First-principles data

isolated Pt adatom at the A step of stepped Ir(111) (square microfacet) by transition-state theory on RPBE with r²SCAN+rVV10's prefactor (remark: the same calculation in r2SCAN+rVV10 missed its lab check on barriers) => hop frequency per pathway along the bottom of the step at 25 °C 0.22 s⁻¹, hop frequency per pathway along the bottom of the step at 100 °C 100 s⁻¹, hop frequency per pathway along the bottom of the step at 250 °C 110000 s⁻¹, hop frequency per pathway along the bottom of the step at 400 °C 5.2e+06 s⁻¹